RbK₆O₂ (Ibam) was studied in r2SCAN+rVV10, where its first-neighbor distance r(K–O) equals 2.55 Å and its first-neighbor distance r(Rb–K) equals 4.80 Å.
Rh₄IrCu (C2/m) was studied in r²SCAN, where its Rh–Rh nearest-neighbor distance equals 2.63 Å, its first-neighbor distance r(Rh–Cu) equals 2.66 Å and its first-neighbor distance r(Rh–Ir) equals 2.67 Å.